| Compound | Symmetry | System | Functional | Result |
|---|---|---|---|---|
| tetragonal O7 Pd1 S2 | I4/m | - | vdW-DF-cx | density ρ 3.07 g/cm^3; signed distance to the hull of all other phases (positive above) 29 meV per atom |
| ZnAl2SiN4 | P21 | no spin | r2SCAN | E_f -1.29 eV atom⁻¹ |
| K14LaTcSi4O20 | I-4 | - | HSE06 | calculated E_g^dir 1.03 eV; calculated band gap with SOC 1.03 eV |
| YNiTiS5 | P1 | - | r2SCAN+rVV10 | calculated electronic band gap 0.00 eV |